[r²SCAN+rVV10] OH-terminated amorphous SiO2 (4.1 OH/nm²), reaction O-H* + SiH3(NSi2H6) → O-SiH2(NSi2H6)* + H2 (first ligand exchange), periodic surface cell, 1.45 nm² (remark: one patch of a glass that a learned potential made): Si-O internuclear distance across the new bond in the optimized product structure = 1.66 Å, H-O internuclear distance across the new bond in the optimized product structure = 0.97 Å
[r²SCAN+rVV10] Si(111), with one H on each top Si atom, etch step (*Si)2Si(OH)2 + H2O(g) → (*Si)Si(OH)3 + *SiH (H2O breaking the Si-Si back bond; once the site has reacted with 1 H2O), 1.15 nm² cell: Si–O distance of the newly created bond at the product geometry = 1.65 Å, Si–H distance of the newly created bond at the product geometry = 1.48 Å